{"formula": "rutile (TiO₂)", "case": "Pd substituting for Ti, charge -1, spin 1/2, about D2h symmetry, nucleus: Ti with 6 O at 1.87 to 2.00 Å, 3.58 Å from the atom with the most spin, mean of 4 alike", "xc": "PBEsol on HSE06 geometries", "remark": "hardly checked against measurements for such a metal", "isotropic HFCC of titanium-47 [MHz]": 2.43, "axial component of the ⁴⁷Ti hyperfine tensor, (A∥ − a_iso)/2 [MHz]": 0.94}
{"formula": "HfO₂", "sg": "Pca2₁, no. 29", "case": "Ti substituting for Hf, charge -2, spin 1, about C1 symmetry, nucleus: Ti with 7 O at 2.15 to 2.40 Å, part of the defect and with the most spin", "xc": "HSE", "remark": "transition-metal guests' couplings missed their lab check; much of the isotropic part may be the PAW potential's error; the electron may be partly the host's own; the orbital term is left out, and may be large", "isotropic HFCC of titanium-47 [MHz]": 42.0}